The (001) surface of orthorhombic CaHfO3 [Pnma] was studied in DFT (r2SCAN), where its surface energy equals 1.42 J/m².

Within DFT (r2SCAN), the (100) surface of K2AuBi [Cmcm] is found to have a surface energy of 0.21 J/m².

the (100) monoclinic BaBiO3 surface [C2/m] was studied in DFT (r2SCAN), where its surface energy equals 0.51 J/m².

the (310) cubic Ge1 Os4 Ti3 surface [Im-3m] was studied in DFT-PBEsol, where its surface energy equals 3.25 J/m².

the (001) tetragonal Bi3 In4 Pb1 surface [I4/mcm] was studied in r2SCAN+rVV10, where its surface energy equals 0.53 J/m².

Within DFT (r2SCAN), the (0001) trigonal Cu3 Mg4 Si2 surface [P312] is found to have a surface energy of 0.66 J/m².

Within DFT (r2SCAN), the (001) orthorhombic As3 Cs1 Ir2 Ru1 surface [F222] is found to have a surface energy of 0.23 J/m².

Within DFT (r2SCAN), the (011) orthorhombic B3 Ni4 surface [C2221] (spin-restricted) is found to have a surface energy of 2.33 J/m².

the (11-26) hexagonal B6 Er1 Ho1 Ta1 surface [P6mm] was studied in r2SCAN+rVV10, where its surface energy equals 2.85 J/m².

The (0001) surface of SrSiC3 [P6/mmm] was studied in DFT (r2SCAN), where its surface energy equals 0.41 J/m².

Within DFT-PBEsol, the (110) tetragonal Be1 Cd2 Te4 Zn1 surface [I-4] is found to have a surface energy of 0.33 J/m².

the (010) monoclinic F1 Mg1 O5 Sr2 Ta1 surface [Cm] was studied in DFT (r2SCAN), where its surface energy equals 1.29 J/m².